{"formula": "CuNiCo2", "sg": "C2/m", "xc": "GGA-PBE", "remark": "doubtful: it includes the strain energy of another functional's geometry", "energy of mixing from Ni3Cu and Co3Cu in the R-3m structure [meV/atom]": 19.94}